Simulation summary

1. La2ZnVO6 [R-3], (11-20) surface, 5.6 Å film: DFT-r2SCAN net magnetic moment 0.10 μB/atom
2. ThCr2Si2-type GdIr2Si2, (100) slab, film 8.1 angstroms in thickness: DFT-HSE06 (remark: not the ground state) net magnetic moment 1.45 μB/atom
3. Pt4Ni5 [I4/mmm], (100) surface, 15.6 Å film: HSEsol (remark: doubtful: the cells may be in different spin or electronic states, so their differences needn't come from the stated change) net magnetic moment 0.75 μB/atom
4. Al5Fe4Ni [#123], (110) slab, film 4.0 angstroms in thickness: BEEF-vdW net magnetic moment 0.83 μB/atom
5. Br6CuPd [#12], freestanding sheet, 1-layer-thick film: rVV10 net magnetic moment 0.12 μB/atom
6. CuAuO2 [P63/mmc]: DFT-PBEsol net magnetic moment 0.22 μB/atom
7. BaFeO6Te [#149], (11-20) slab, film 7.6 angstroms in thickness: HLE16 net magnetic moment 0.44 μB/atom
8. FePPd [#129], (100) slab, film 5.4 angstroms in thickness: DFT (LDA) net magnetic moment 0.59 μB/atom
9. Nb4Mn4Ru4Al3Ga [P-43m]: OFR2 net magnetic moment 0.24 μB/atom
10. Co3Ni4Pt2 [#12], (100) slab, film 11.4 angstroms in thickness: DFT-r2SCAN net magnetic moment 1.10 μB/atom
11. GdRbSe2 [#166]: MS-PBEl net magnetic moment 1.75 μB/atom
12. CoFe3Mn, slab model of the (010) surface, roughly 8 angstroms thick, using the ordered phase's crystallographic axes, outermost manganese atoms replaced by palladium: DFT-PBEsol net magnetic moment 2.01 μB/atom